Computed values

[r2SCAN+rVV10] SnC (tin carbide) in P-3m1: volume = 23.2 Å³/atom
[r²SCAN] Ga2IrO6 in P21212, (110) surface (remark: may be polar): surface energy = 1.11 J/m2
[r²SCAN] Ni5Si in Cmmm: bulk modulus = 228 GPa
[GGA-PBEsol] NiPd2Cu in P4/mmm: shear modulus = 68 GPa, Young's modulus = 182 GPa
[r2SCAN+rVV10] ScHg2Sn in P4/mmm: bulk modulus = 77 GPa
[r2SCAN+U] Cr2(OH)3Cl3 in Fdd2 (remark: the magnetic order is undecided): net moment = 0.55 μB/atom
[r²SCAN] KBaFe3CoAs4 (010) in Ccc2: work function = 1.40 eV
[r2SCAN+rVV10] IrPtSnSiSb in P4/nmm: volume = 19.8 Å³/atom